Calculations on an Al atom (in AlCl2; bonded to 2 Cl, and to 4 W of the surface) of the adsorbed product of the step AlCl3 → AlCl2* + Cl* on bare W(110) (coverage 0.88 per nm²) with r2SCAN+rVV10 (remark: the product may have lower forms) yield a shortest Al–Cl bond of 2.10 angstrom, a maximum bond distance r_max(Al–Cl) of 2.31 angstrom, a length of the shortest bond from aluminum to surface tungsten of 2.66 angstrom, a largest Al(adsorbate)–W(surface) bond distance of 3.14 angstrom and a Δz above the uppermost heavy atom of the adsorbate-free surface of 2.1 angstrom.